[DFT (r2SCAN)] MoPt4Rh2 in No. 12: absorptive part ε2 of the interband dielectric function averaged from 800 to 2500 nm = 96
[DFT (r2SCAN)] ZrPdAu4 in C2/m: absorptive part ε2 of the interband dielectric function averaged from 800 to 2500 nm = 37
[DFT (r2SCAN)] Ga5Si2Y4 in No. 10: absorptive part ε2 of the interband dielectric function averaged from 800 to 2500 nm = 33
[DFT (r2SCAN)] Mg4PdPt5 in No. 47: absorptive part ε2 of the interband dielectric function averaged from 800 to 2500 nm = 37
[DFT (r2SCAN)] Hf4N2Pt in No. 63: absorptive part ε2 of the interband dielectric function averaged from 800 to 2500 nm = 32
[DFT (r2SCAN)] Zr2PtSi2 in C2/m: absorptive part ε2 of the interband dielectric function averaged from 800 to 2500 nm = 31
[DFT (r2SCAN)] Sc4CO in Imma: absorptive part ε2 of the interband dielectric function averaged from 800 to 2500 nm = 20
[DFT (r2SCAN)] Hf5SSn3 in No. 193: absorptive part ε2 of the interband dielectric function averaged from 800 to 2500 nm = 33